Sc substituting for Ta (site 2 of 2) in Ta2NbWS8 (space group P3m1) (1 in 6) was studied in HSE06, where its density of states within about 0.4 eV of the Fermi level equals 0.403 states/eV per atom.
Within MACE-MPA-0 (machine-learned potential), Ca incorporated on the Y sublattice in Mg-Y-Au compound Mg2YAu (space group #216) (1 out of 8) is found to have a substitution energy of 0.38 eV.
Within r2SCAN, the (010) face of Ca-La-Ni-Cu compound CaLaNiCu (space group #38) (7.9 Å thick) is found to have a density of states within about 0.2 eV of the Fermi level of 0.866 states/eV per atom.
Within PBEsol, Pb substituting for Zr in Hf3Zr3NbN8 (space group R-3m) (1 in 6) is found to have a substitution energy of 6.86 eV.